DFT results

barium zirconium titanium oxide Ba2ZrTiO6 (Amm2, no. 38) / GLLB-SC / calculated smallest valence-to-conduction band gap at the same k-point 5.344 eV
ordered In0.5Ga0.5N (P63mc, no. 186) / rSCAN / hole effective mass (harmonic mean over directions) 0.748 m_e
RbLaAsCl (R3m, no. 160) / DFT (LDA) / calculated smallest valence-to-conduction band gap at the same k-point 1.619 eV
Ag2PbPBr (Cmmm, no. 65) / SCAN / density of states within about 0.2 eV of the Fermi energy 0.303 states/eV per atom